Simulation summary

isolated Si adatom on H-covered Ru(0001) (1 ML H, fcc sites) by r2SCAN+rVV10 -> d_min(adatom–H) at the saddle point of the lowest-energy hopping path 1.89 Å, saddle-point height over the outermost atom of the clean surface, lowest-energy hopping path 0.98 Å, Bader partial charge at the lowest-barrier hop's transition state 0.71 e, size of the adatom's Hirshfeld spin moment at the activated state of the easiest hop 0.00 Bohr magnetons
a single Ag adatom on diamond(111), with one H on each top C atom by r2SCAN+rVV10 -> d_min(adatom–H) at the saddle point of the lowest-energy hopping path 2.30 Å, saddle-point height over the outermost atom of the clean surface, lowest-energy hopping path 1.94 Å, Bader partial charge at the lowest-barrier hop's transition state -0.03 e, size of the adatom's Hirshfeld spin moment at the activated state of the easiest hop 0.80 Bohr magnetons
single W adatom on NH-covered TiN(111) (θ_NH = 1 ML, occupying the next N layer's sites) by r2SCAN+rVV10 (remark: the adatom is metastable, as it's lower once it enters or rearranges the surface; it has partly or wholly broken a bond of the surface; an idealized termination) -> d(ad–H), shortest, most stable site 1.78 Å, Δz from the clean surface's topmost atom, at the most stable binding site -0.03 Å, QTAIM (Bader) charge at the minimum-energy site 1.65 e, abs(ms) of the adatom from Hirshfeld partitioning, lowest-energy adsorption site 0.00 Bohr magnetons